First-principles data

* S-doped stepped Ru(10-15) (one dopant atom on the Ru site 2.3 Å below the surface): BEEF-vdW on rescaled rev-vdW-DF2 geometries (remark: the same calculation in rev-vdW-DF2 missed its lab check on pure metals; metastable, as the impurity lies over 1 eV lower away from the site) energy to replace one ruthenium atom with sulfur, using gaseous H2S minus H2 as the source and solid ruthenium as the sink 1.42 eV, E_segr from a like site at 3.9 Å depth to this site (negative if exothermic) -0.48 eV
* gaseous MgO, name: magnesium monoxide: ωB97M-V//ωB97X-D3(BJ) (remark: spin-contaminated) cation energy change on optimisation from the neutral molecule's geometry -0.03 eV
* wurtzite GaN containing 8.33 at.% boron relative to total cations, (0001)-oriented film at -3% biaxial strain, single Ga44B4N48 special quasirandom structure, monodomain: r2SCAN+rVV10 C33 at fixed internal atomic coordinates 545 GPa
* MnP-type NiSi(010)/7 C atoms per nm²/MnP-type NiSi(010) junction, stack given from the bottom upwards, close-packed rows aligned: RPBE (remark: the same calculation in r2SCAN missed its lab check; an idealized interface; a lower structure may exist) minimum work of separation 1.89 J/m^2
* OH-terminated amorphous Ta2O5 (4.7 OH nm⁻²), full inhibitor layer of bis(dimethylamino)dimethylsilane (bound by SiMe2(NMe2)2 + H* → SiC4H12N* + C2H7N), inhibitor coverage 3.1 nm⁻² (molecules), 1.27 nm² cell: HSE06-D3(BJ)//r2SCAN+rVV10 (remark: r2SCAN+rVV10 missed its lab check on layers' densities and losses; one patch of a glass that a learned potential made; the slab has a lower form) average energy change of the reaction per molecule -1.36 eV, reaction energy for returning the most weakly bound molecule to the layer -0.98 eV
* Si, C_Si–H_i pair, most favourable atomic arrangement for each defect charge: DD-r2SCAN (0/-1) charge transition level above the VBM 1.06 eV, dε(0/-1)/dP, referenced to the VBM -12 meV/GPa, rate of change with pressure of E_C − E_T for the (0/-1) level -5 meV/GPa
* single gas-phase pair of neutral Mg and Sb atoms, state: lowest found, energy reference: free atoms: scalar-relativistic r2SCAN (remark: not checked against measurements) interatomic potential at 0.2 Å 10861.9 eV, interatomic potential at 0.25 Å 6692.3 eV, interatomic potential at 0.3 Å 4445.5 eV, interatomic potential at 0.35 Å 3102.2 eV, interatomic potential at 0.45 Å 1585.7 eV, interatomic potential at 0.5 Å 1168.8 eV
* TaN (P-62m), O diffusing interstitially, via kick-out of N by O, along the fastest diffusion direction, [001]: RPBE + harmonic transition-state theory on rescaled r2SCAN geometries and vibrations (remark: not checked against measurements; a lower path may have been missed) log10 of the diffusion coefficient in m²/s at 100 °C -65.0, log10 of the diffusion coefficient in m²/s at 400 °C -38.4, log10 of the diffusion coefficient in m²/s at 800 °C -26.0, apparent activation energy of the diffusion coefficient at 400 °C 4.43 eV, common logarithm of the diffusion frequency factor D₀ in m²/s at 400 °C -5.2
* nitrogen incorporated in place of oxygen in an amorphous InGaZnO4 network quenched at 270 kelvin per picosecond, threefold O site in the pristine host, with Ga at 1.82 Å and In at 2.13 and 2.18 Å: HISS (remark: a learned potential made the glass; not checked against measurements, and a related check on crystals missed; a single hole may be bound too weakly; one site in one model) effective Hubbard correlation energy U of the defect 0.87 eV
* gas-phase dissociative ionization e⁻ + BMe(OH)2 → B(OH)2⁺ + CH3 + 2 e⁻: B2GP-PLYP-D3(BJ)//ωB97X-D3(BJ) (remark: not checked against measurements) thermodynamic threshold (T = 0 K) 11.14 eV
* Al2Ca (Fd-3m), 0.2 at.% excess Al: PBEsol + transition-state theory with r2SCAN vibrations (remark: the same calculation in r2SCAN missed its lab check on diffusion in compounds; a lower path may exist) activation energy for net-transport (not tracer) diffusion of Al at 300 °C 2.50 eV, log10 of the mass-transport (non-tracer) diffusion coefficient of Al in cm²/s at 100 °C -31.5, log10 of the mass-transport (non-tracer) diffusion coefficient of Al in cm²/s at 300 °C -21.8, log10 of the mass-transport (non-tracer) diffusion coefficient of Al in cm²/s at 400 °C -18.5
* amorphous In-Zn oxide (In:Zn = 1:3), Zn atom (bonded to 4 O at 1.90 to 2.11 Å), defect-free, quenched sample 3: r2SCAN with semicore states (remark: such values missed their lab check; a learned potential made the glass) ⁶⁷Zn NMR quadrupolar coupling parameter C_Q 22.4 MHz
* gaseous LaEtCl2⁺, doublet, cation of: dichloro(ethyl)lanthanum: ωB97X-D3(BJ) distance between the central La atom and a coordinating C atom 2.778 Å, distance between the central La atom and a coordinating Cl atom 2.522 Å, minimum C-La-Cl angle 105 degrees, maximum C–La–Cl valence angle 107 degrees, Cl-La-Cl bond angle 114 degrees
* HfO2(-111) (monoclinic, fluorinated, 18.3 F/nm²), one impact of a neutral 25 eV H atom, incident along the normal, aimed at a point 0.1 Å from the highest Hf atom, on a line that passes 0.54 Å from F 1.8 Å above the top and 0.10 Å from Hf at the top, slab at 0 K, depths below the host's highest atom, negative above it: r2SCAN molecular dynamics (remark: one trajectory, not a mean) r(projectile–nearest atom) at t = 0.1 fs 2.81 Å, r(projectile–nearest atom) at t = 1 fs 2.20 Å, r(projectile–nearest atom) at t = 2 fs 1.60 Å, r(projectile–nearest atom) at t = 2.9 fs 1.03 Å, r(projectile–nearest atom) at t = 3.9 fs 0.64 Å, r(projectile–nearest atom) at t = 4.9 fs 1.01 Å
* 3C-SiC, Co_i center: G₀W₀@r2SCAN + r2SCAN relaxation energies (remark: a lower state may be missing; less sure for a partly filled d or f shell; a charge may not be stable; an unsure finite-size correction; not converged with the cell's size; not checked against measurements) (+3/+2) charge transition level above the VBM 0.20 eV
* Sn_Bi defect in a free-standing BiOCl monolayer: r2SCAN+rVV10 (remark: such values missed their lab check) (+1/-1) charge transition level above the VBM 1.75 eV, (+1/-1) charge transition level below the CBM 1.45 eV, ε(+1/-1) − E_vac -5.96 eV